First-principles data

[r2SCAN+rVV10] acetic acid adsorbed on bare tetragonal SrTiO3(001), TiO2-ended, molecular adsorption, coverage 0.83 nm⁻² (remark: the real surface's reconstruction is left out; at best metastable, as a reacted form is lower in r2SCAN+rVV10): shortest bond from adsorbate O to surface Ti = 1.92 Å, shortest bond from adsorbate C to surface O = 1.42 Å, largest change in C-O bond length on adsorption = 0.148 Å, largest change in C-C bond length on adsorption = 0.018 Å, largest change in C-H bond length on adsorption = -0.003 Å
[rev-vdW-DF2] OH on unpassivated TiC(100), molecular adsorption, coverage 0.82 nm⁻² (remark: at best metastable, as a reacted form is lower in r2SCAN+rVV10): shortest bond from adsorbate O to surface Ti = 1.85 Å